r2SCAN gives tungsten in place of indium plus added hydrogen close to where amorphous Al2O3 meets the (001) surface of bixbyite-phase In2O3 (6.6 Å into the bixbyite In2O3 from interface 1) (remark: one site in one model; one charge is only metastable; the passivant doesn't stay bonded at the defect; the same calculation in HSE06 missed its lab check) an ε(+3/+2) relative to the valence band maximum of bixbyite In2O3 of 2.39 eV, an ε(+3/+1) relative to the valence band maximum of bixbyite In2O3 of 2.30 eV and an ε(+2/+1) relative to the valence band maximum of bixbyite In2O3 of 2.21 eV.